Computed values

r²SCAN+rVV10 gives KCuTeSe₃ [P2₁/m] a Cu 3d PDOS at EF (states/eV/Cu atom) of 0.27, a Te 5s PDOS at EF (states/eV/Te atom) of 0.001, a Te 5p PDOS at EF (states/eV/Te atom) of 0.11 and a Se 4p PDOS at EF (states/eV/Se atom) of 0.15.
r2SCAN gives LaW₂Ge₂C [P4/mmm] a La 5d PDOS at EF (states/eV/La atom) of 0.28, a La 4f PDOS at EF (states/eV/La atom) of 0.11, a W 5d PDOS at EF (states/eV/W atom) of 0.63, a Ge 4s PDOS at EF (states/eV/Ge atom) of 0.015, a Ge 4p PDOS at EF (states/eV/Ge atom) of 0.16 and a C 2p PDOS at EF (states/eV/C atom) of 0.15.